Calculated properties

AlAuS2 (C2/c), -1.5% biaxial strain in the (001) plane / r2SCAN / lattice parameter a 14.29 angstrom / b-axis length 3.501 angstrom / lattice parameter c 6.195 angstrom / ρ 6.399 g/cc / average nearest-neighbor distance 2.327 angstrom / smallest first-neighbour distance of aluminum 2.356 angstrom